DFT results

When LaMg8Zn4 (No. 139) is calculated with vdW-DF2 (remark: doubtful), the DOS within ~0.4 eV of E_F is 0.382 states/eV per atom.
When Al11Co7Ge (No. 2) (widely separated impurity pair) is calculated with LDA, the DOS within ~0.4 eV of E_F is 0.516 states/eV per atom.
When InMg2Pd9 (No. 123) is calculated with r2SCAN, the DOS within ~0.4 eV of E_F is 0.790 states/eV per atom.
When a neutral Pt vacancy (V(Pt)) (site 2 of 3) in Pt4Th3 (No. 148) (supercell size: 28 atoms) is calculated with HSE06, the DOS within ~0.4 eV of E_F is 0.532 states/eV per atom.